Simulation summary

The initial uptake of GeCl4 with no inhibitor on bare Si(100), with buckled dimers (p(2×2)) versus amorphous Si3N4 with 4.3 NH2 and 4.3 NH per nm² (precursor at 10 Pa) was studied in transition-state theory on optB88-vdW//r2SCAN+rVV10 (no better than guessing on published processes) (remark: r2SCAN+rVV10 missed its lab check on sticking probabilities; first steps on ideal surfaces, not a film's selectivity; one patch of a glass that a learned potential made; the slab has a lower form; this approach missed its lab check on selectivity; uptake on bare Si may be too low), where its base-10 logarithm of the relative uptake rate on bare silicon versus Si3N4 at 400 °C equals 1.5, its base-10 logarithm of the relative uptake rate on bare silicon versus Si3N4 at 500 °C equals 1.6 and its base-10 logarithm of the relative uptake rate on bare silicon versus Si3N4 at 600 °C equals 1.6.